Simulation summary

GaP, oxygen–vacancy defect pair (O$_\text{P}$–V$_\text{Ga}$), charge state -2, C_3v symmetry / RPBE at r2SCAN's lattice (remark: the cell may be too small) / average O–Ga bond length (3 bonds of the defect O, 64-site supercell, single k-point) 2.019 Å